{"formula": "Mn2CoO3", "sg": "Immm", "case": "(001) surface, 8.9 Å film", "xc": "PBE", "net magnetic moment μ [Bohr magnetons per atom]": 1.97}
{"formula": "kagome FeGe", "case": "(10-10) facet, 7.1 Å slab", "xc": "PBEsol", "net magnetic moment μ [Bohr magnetons per atom]": 0.77}